Compound	Space group	Case	Functional	Remark	Electron work function [eV]
CaMgGe	Pnma	(100) surface, 14.8 Å film	LDA	doubtful	1.6
SrAu5Zn	I-4m2	(100) surface, 7.1 Å film	r²SCAN-L	-	4.3
Ca7Pd2Au2	Imm2	(010) surface, 15.2 Å film	HSE06	-	3.0
VGaO2	R-3m	(11-20) surface, 8.3 Å film	r²SCAN	-	3.9
La3P2 (11-20) surface	R-3m	6.2 Å thick film	r²SCAN	-	2.8
Y3Cu2 (1 0 0) surface	Cmmm	8.9 Å thick film	r²SCAN	-	3.2
NbMoS2Se2	-	freestanding sheet	WC	doubtful	5.6
AgCu4Al2 (1 0 0) surface	I4/mmm	6.0 Å thick film	HSE06	doubtful: the cells may differ in a second way, such as a distortion that only some of them made, so their differences needn't come from the stated change	3.9